Computed values

compound  space group  system  theory  calculated minimum direct band gap [eV]
hexagonal ZnMgSSe  P6₃mc, #186  P = 1 GPa  HSE06 hybrid DFT  3.181